Crystal  Case  Theory  Remark  Quadrupole coupling C_Q of ⁷¹Ga [MHz]
amorphous InGaZnO4 of low density (4.75 g/cm³)  Ga atom (bonded to 4 O; 3.99 Å from the defect) at interstitial H (charge -1; as H on metal; nearest metals Zn at 1.6 Å, Zn at 1.7 Å, Ga at 3.7 Å, In at 3.8 Å and Zn at 3.9 Å)  LAK on r²SCAN geometries  such values missed their lab check; a learned potential made the glass; usually not the lowest form at this charge; includes a lasting rearrangement of the glass  30.4